BEEF-vdW gives WHfTeS3 in Cm a volume of 23.6 Å³/atom.
r2SCAN+D3(BJ)-ATM predicts that Sc3BiTe2 in I4/mmm has a volume of 25.6 Å³/atom.